## Ru(0001)-p(2×2)-O (θ = 1/4, hcp sites), I atom (bonded to Si) of intact adsorbed SiH2I2, adsorbed at an areal density of 0.99/nm²
RPBE ΔSCF on r2SCAN+rVV10 geometries results
remark: its lab check passed, but had no case like this; at best metastable, as a reacted form is lower; a charge-transfer final state, so the main line may lie higher
Fermi-referenced I 3d5/2 XPS binding energy calibrated to a single measured peak: 618.78 eV